monoclinic HfO2 in P21/c, W on Hf's site, charge 0, spin 1, about C1 symmetry, nucleus: Hf with 7 O at 2.04 to 2.25 Å, 3.41 Å from the atom with the most spin, mean of 2 alike by DD-PBE0 on HSE06 geometries (remark: hardly checked against measurements for such a metal; the isotropic part lacks core polarization) → isotropic ¹⁷⁷Hf hyperfine coupling a 8.61 MHz, axial ¹⁷⁷Hf hyperfine coupling b (A∥ = a + 2b) 0.28 MHz